{"compound": "chalcopyrite CuBSe2", "space_group": "No. 122", "system": "Al_Cu defect, 1 in 10", "method": "PBEsol", "remark": "doubtful: the moment doesn't fit the electron count, so bands are partly filled on this k-mesh", "net magnetic moment of the simulation cell (spin only) [Bohr magnetons]": 0.512, "largest on-site spin moment [Bohr magnetons]": 0.068}
{"compound": "W2Ir3Co3", "space_group": "P-6m2", "system": "neutral Ir-on-Co antisite, 24-atom cell", "method": "BEEF-vdW", "remark": "doubtful", "net magnetic moment of the simulation cell (spin only) [Bohr magnetons]": 4.682}
{"compound": "Cs2HfF4Cl2", "space_group": "No. 12", "system": "V_F[0] defect, 36-atom cell", "method": "r2SCAN", "net magnetic moment of the simulation cell (spin only) [Bohr magnetons]": 1}
{"compound": "indium orthotantalate", "space_group": "No. 109", "system": "Ta_In[0] defect, 24-atom cell", "method": "r2SCAN", "remark": "doubtful: the moment doesn't fit the electron count, so bands are partly filled on this k-mesh", "net magnetic moment of the simulation cell (spin only) [Bohr magnetons]": 1.608, "largest on-site spin moment [Bohr magnetons]": 0.725}
{"compound": "β-NaFeO2-type magnesium silicon nitride", "system": "Se_N defect (site 1 of 2), 1 in 16", "method": "r2SCAN", "net magnetic moment of the simulation cell (spin only) [Bohr magnetons]": 1, "largest on-site spin moment [Bohr magnetons]": 0.102}
{"compound": "3R-ScCuO2", "system": "Gd_Sc defect, 1 in 7", "method": "PBEsol+SOC", "net magnetic moment of the simulation cell (spin only) [Bohr magnetons]": 6.954, "largest on-site spin moment [Bohr magnetons]": 6.705, "magnitude of the largest atomic orbital magnetic moment [Bohr magnetons]": 0.024}
{"compound": "ZnGa2GeO6", "space_group": "No. 164", "system": "N_O defect (next to 3 Ga), 1 in 24", "method": "PBEsol", "net magnetic moment of the simulation cell (spin only) [Bohr magnetons]": 1, "largest on-site spin moment [Bohr magnetons]": 0.122}
{"compound": "LiSr2AgO4", "space_group": "P4/mmm", "system": "neutral Ag vacancy, 32-atom cell", "method": "PBEsol", "net magnetic moment of the simulation cell (spin only) [Bohr magnetons]": 3, "largest on-site spin moment [Bohr magnetons]": 0.501}